First-principles data

| Crystal | Symmetry | Case | Functional | Tensile surface stress τ averaged over in-plane directions [N/m] |
|---|---|---|---|---|
| BaPdAs2 | Cmcm | (110) surface, ending in Ba over As | r2SCAN | 1.0 |
| SbTeSe3 | P21/m | (110) surface, ending in Se over 2 Se | r²SCAN+rVV10 | -0.3 |
| Gd2Ni2In | Cmmm | (110) surface, ending in half a plane of In over Ni | r2SCAN | 0.9 |
| TiCoSi | Pnma | (001) surface, ending in Ti over Si | r2SCAN | 0.9 |
| SnGe3 | P-4m2 | (100) surface, ending in half a plane of Ge over SnGe | r2SCAN | -0.4 |
| HfMoSi | Pnma | (100) surface, ending in Si over Mo | r2SCAN | 2.9 |
| (110)-oriented AuCu3-type lanthanum tristannide surface | - | half a layer of Sn termination above LaSn | r2SCAN | 0.5 |
| BiScRuO6 | P-31c | (0001) surface, ending in half a plane of Bi over 3 O | r2SCAN | -0.8 |